Formula  Symmetry  System  Method  EA [eV]
Br6CdInTl  -  (11-20) film, about 10 Å thick, with Cl for the outermost Br  DFT-LDA  4.39
hexagonal CSSc2(11-20) surface  P63/mmc  6.8 Å film  HSE  2.80
cubic F6FeLa(001) surface  Fm-3m  12.8 Å film  HSE  4.80
Ag2SiTe3  P21/c  (010) surface, 3.6 Å film  optB88-vdW  3.85